Computed values

Compound  Space group  Functional  Remark  Result
Ga2Ag2S3O  C2  DFT-PBEsol  doubtful  hole effective mass (harmonic mean over directions) 0.375 m_e
AlRu6Zr5  C2/m  DFT-HSE06  -  density of states N(E) averaged over approximately E_F ± 0.4 eV 0.197 states/eV per atom